First-principles data

Crystal & System & Theory & Total spin squared ⟨S²⟩ at an interatomic distance of 0.1 Å & Total spin squared ⟨S²⟩ at an interatomic distance of 0.125 Å & Total spin squared ⟨S²⟩ at an interatomic distance of 0.15 Å & Total spin squared ⟨S²⟩ at an interatomic distance of 0.2 Å & Total spin squared ⟨S²⟩ at an interatomic distance of 0.25 Å & Total spin squared ⟨S²⟩ at an interatomic distance of 0.3 Å \\
\hline
magnesium–silicon neutral-atom pair in isolation & lowest electronic state found, spin-unrestricted & scalar-relativistic r2SCAN & 2.00 & 2.00 & 2.00 & 0.00 & 0.00 & 0.00 \\